Calculated properties

r2SCAN+rVV10 predicts that InPaBr6 in No. 12 has a m_h at 9° to the (100) plane normal of 0.58 m₀, an effective hole mass along a direction tilted 9° from the c axis of 0.86 m₀ and a m_h* along b of 19 m₀.
r2SCAN+rVV10 predicts that Na3Ba2SrBiSb2 in Amm2 has a hole effective mass along [100] of 0.24 m₀, a hole effective mass along the c axis of 1.3 m₀ and a m_h* along b of 1.5 m₀.
DFT (r2SCAN) gives CaMg5Se6 in C2/m a m_h at 8° to the (100) plane normal of 0.79 m₀, an effective hole mass along a direction tilted 8° from the c axis of 1.0 m₀ and a m_h* along b of 1.1 m₀.
DFT (r2SCAN) gives RbIF4 in No. 15 a m_h* along b of 2.3 m₀ and a hole effective mass along the c axis of 7.1 m₀.
DFT (r2SCAN) gives Cs2LiH3 in No. 63 a hole effective mass along the c axis of 2.9 m₀, a hole effective mass along [100] of 3.0 m₀ and a m_h* along b of 5.5 m₀.
r2SCAN+rVV10 gives CaIn2Te4 in No. 97 an in-plane (ab) hole effective mass of 0.59 m₀ and a hole effective mass along the c axis of 0.72 m₀.
r2SCAN+U gives La2MgNiO6 in No. 12 a m_h* along b of 1.4 m₀, an effective hole mass along a direction tilted 4° from the c axis of 5.4 m₀ and a m_h at 4° to the (100) plane normal of 6.1 m₀.
DFT (r2SCAN) predicts that Li4SnSb2 in No. 166 has an in-plane (ab) hole effective mass of 0.36 m₀ and a hole effective mass along the c axis of 0.64 m₀.
r2SCAN+U gives FeB2O4 in No. 2 a hole mass along an axis tilted 22° from [110] of 9.4 m₀ and an effective hole mass along a direction tilted 5° from the c axis of 31 m₀.
r2SCAN+rVV10 predicts that K2SrCeSe4 in No. 10 has a m_h at 10° to the (100) plane normal of 0.83 m₀, a m_h* along b of 1.3 m₀ and an effective hole mass along a direction tilted 10° from the c axis of 3.2 m₀.
r2SCAN+rVV10 predicts that K5AsS4Br2 in No. 38 has a m_h* along b of 1.5 m₀ and a hole effective mass along the c axis of 2.3 m₀.
DFT (r2SCAN) predicts that CsBePO4 in No. 62 has a m_h* along b of 1.1 m₀ and a hole effective mass along the c axis of 1.2 m₀.
r2SCAN+U gives K2Ni3F8 in No. 12 an effective hole mass along a direction tilted 3° from the c axis of 6.3 m₀, a m_h* along b of 12 m₀ and a m_h at 3° to the (100) plane normal of 35 m₀.
r2SCAN+rVV10 gives Na3CmCl6 in No. 146 an in-plane (ab) hole effective mass of 5.5 m₀ and a hole effective mass along the c axis of 3.6 m₀.
r2SCAN+rVV10 predicts that Ag(NH3)I in No. 11 has a m_h at 4° to the (100) plane normal of 0.87 m₀, an effective hole mass along a direction tilted 4° from the c axis of 2.3 m₀ and a m_h* along b of 2.3 m₀.
DFT (r2SCAN) gives Lu6WO12 in No. 148 an in-plane (ab) hole effective mass of 2.9 m₀ and a hole effective mass along the c axis of 8.2 m₀.
DFT (r2SCAN) gives LiSr4Si4N8F in P4nc an in-plane (ab) hole effective mass of 2.5 m₀ and a hole effective mass along the c axis of 0.53 m₀.
DFT (r2SCAN) gives Li2ZrSe2S in No. 71 a hole effective mass along [100] of 0.17 m₀, a m_h* along b of 0.82 m₀ and a hole effective mass along the c axis of 1.1 m₀.
r2SCAN+rVV10 gives C4H12AgNSe5 in No. 9 a hole effective mass along the c axis of 1.1 m₀, a m_h* along b of 36 m₀ and a hole effective mass along a* of 38 m₀.
DFT (r2SCAN) predicts that LiPa2UO8 in F222 has a m_h* along b of 14 m₀ and a hole effective mass along [100] of 19 m₀.
r2SCAN+U predicts that Ag2FeSbO6 in No. 14 has a m_h* along b of 5.1 m₀, a m_h at 11° to the (100) plane normal of 10 m₀ and an effective hole mass along a direction tilted 11° from the c axis of 12 m₀.
DFT (r2SCAN) predicts that CaB4O7 in No. 31 has a hole effective mass along the c axis of 2.2 m₀, a m_h* along b of 7.4 m₀ and a hole effective mass along [100] of 8.0 m₀.
DFT (r2SCAN) gives TlAgBeF4 in No. 11 an effective hole mass along a direction 4° from the a axis of 3.3 m₀, a m_h at 4° to the (001) plane normal of 10 m₀ and a m_h* along b of 19 m₀.
r2SCAN+rVV10 gives Pd3As2S8 in No. 164 an in-plane (ab) hole effective mass of 1.7 m₀ and a hole effective mass along the c axis of 1.5 m₀.
r2SCAN+U gives TiVO3 in No. 161 an in-plane (ab) hole effective mass of 4.6 m₀ and a hole effective mass along the c axis of 1.5 m₀.
r2SCAN+rVV10 predicts that Rb2KInCl4 in No. 10 has an effective hole mass along a direction tilted 3° from the c axis of 3.5 m₀, a m_h* along b of 3.8 m₀ and a m_h at 3° to the (100) plane normal of 7.4 m₀.
r2SCAN+U gives Na2NiNpO6 in No. 139 an in-plane (ab) hole effective mass of 2.4 m₀ and a hole effective mass along the c axis of 1.2 m₀.
DFT (r2SCAN) gives SrCdZnO3 in No. 11 a m_h at 2° to the (100) plane normal of 0.58 m₀, an effective hole mass along a direction tilted 2° from the c axis of 13 m₀ and a m_h* along b of 16 m₀.
r2SCAN+rVV10 gives Cs3HoSc2Te6 in No. 12 a hole effective mass along [100] of 0.34 m₀, a m_h* along b of 0.34 m₀ and an out-of-plane hole effective mass (⊥ ab) of 3.0 m₀.
DFT (r2SCAN) predicts that LiRhP4O12 in No. 15 has an effective hole mass along a direction tilted 12° from the c axis of 17 m₀, a m_h* along b of 36 m₀ and a m_h at 12° to the (100) plane normal of 47 m₀.
r2SCAN+U+rVV10 gives Mn3VCl8 in No. 166 an in-plane (ab) hole effective mass of 9.4 m₀.
r2SCAN+U+rVV10 gives RbVCl3 in No. 194 an in-plane (ab) hole effective mass of 11 m₀ and a hole effective mass along the c axis of 8.4 m₀.